Simulation summary

According to MACE-MPA-0+D3(BJ) (machine-learned potential), Au6CdZrS6 (space group R3, rhombohedral) has a bulk modulus K of 32 GPa.
According to MACE-MPA-0 (machine-learned potential), Ta3Hf2C5 (space group Cm, monoclinic) has a bulk modulus K of 238 GPa.
At the PET-MAD-S 1.6+D3(BJ) (machine-learned potential) level, Sb2SSeTe (space group R3m, rhombohedral) shows a bulk modulus K of 37 GPa.
At the MACE-MPA-0+D3(BJ) (machine-learned potential) level, Na3S2O (space group P3, trigonal) (remark: doubtful: the cell is unstable against strain in DFT) shows a bulk modulus K of 40 GPa.
According to MACE-MPA-0 (machine-learned potential), La2LuScO6 (space group Pm) has a bulk modulus K of 85 GPa.
According to PET-MAD-S 1.6 (machine-learned potential), SnGe4Se2Te3 (space group Cm) has a bulk modulus K of 28 GPa.
At the MACE-MPA-0 (machine-learned potential) level, Ag2HgSiTe4 (space group I-42m) shows a bulk modulus K of 35 GPa.
According to PET-OMat-S (machine-learned potential), YSc3Pt4Bi4 (space group P-43m, cubic) has a bulk modulus K of 87 GPa.